Compound & Space group & Theory & Remark & Total magnetic moment per atom [μB/atom] \\
\hline
AgPdZr & I4mm, no. 107 & r2SCAN & - & 0.00 \\
Nb3Sr2Ba2O10 & I4/mmm, no. 139 & r2SCAN+rVV10 & - & 0.00 \\
Sn3CuRu2Nb3 & Cc, no. 9 & r2SCAN & - & 0.00 \\
rhombohedral double perovskite lead scandium tantalum oxide & - & HSE06 & - & 0.00 \\
BaCsAs & P4/nmm, no. 129 & r2SCAN+rVV10 & - & 0.00 \\
Ni7B3 & P63mc, no. 186 & r2SCAN & - & 0.00 \\
Mo4MgB4 & Pmmn, no. 59 & r2SCAN+rVV10 & - & 0.00 \\
NiKAs & Pnma, no. 62 & r2SCAN & the magnetic order is undecided & 0.10 \\
BaUO4 (barium monouranate) & P-1, no. 2 & r2SCAN+rVV10 & - & 0.00 \\
IrMgLiH6 & F-43m, no. 216 & r2SCAN & - & 0.00 \\
Pt2Sr2H & Pmmn, no. 59 & r2SCAN & - & 0.00 \\
Hg4Ti2N & P-3m1, no. 164 & r2SCAN & - & 0.00 \\
NaCaAcCl6 & P3 & r2SCAN & - & 0.00 \\
Al2Rh4BaP2 & I4/mmm, no. 139 & r2SCAN & - & 0.00 \\
Al3Ni5Si7 & Cmmm, no. 65 & r2SCAN & - & 0.00 \\
alpha-thorium dicarbide & - & r2SCAN+rVV10 & - & 0.00 \\